Compound & Symmetry & System & Functional & Remark & Result \\
\hline
Cu & Fm$\bar{3}$m, No. 225 & (13 11 $\bar{1}$) facet, unreconstructed (110) vicinal & RPBE on rescaled PBEsol geometries & not checked against measurements & surface energy σ 1.33 J m⁻² \\
an isolated pair of neutral C and Ge atoms & - & lowest electronic state found, relative to the separate atoms & scalar-relativistic LDA & not checked against measurements & interaction energy ΔE$_{int}$ at 0.125 Å 9186.5 eV; interaction energy ΔE$_{int}$ at 0.15 Å 6623.0 eV; interaction energy ΔE$_{int}$ at 0.2 Å 3755.2 eV; interaction energy ΔE$_{int}$ at 0.25 Å 2340.8 eV; interaction energy ΔE$_{int}$ at 0.3 Å 1574.4 eV; interaction energy ΔE$_{int}$ at 0.35 Å 1108.3 eV \\